Compound; Symmetry; Theory; Remark; Mixing energy relative to Ta2MoOs and V2MoOs in the Fm-3m structure [meV/atom]
Ta3V5Mo4Os4; P-43m; LDA (VWN); doubtful: it includes the strain energy of another functional's geometry; 43.06